Task: estimate the HSE06+D3(BJ) result for Hf<sub>3</sub>PtS<sub>7</sub>Se in P3m1.
Answer: volume per atom 20.3 Å³ per atom

Task: estimate the PET-OMAD-S (machine-learned potential) result for Al<sub>2</sub>In<sub>2</sub>PSb<sub>3</sub> in P4mm.
Answer: volume per atom 24.3 Å³ per atom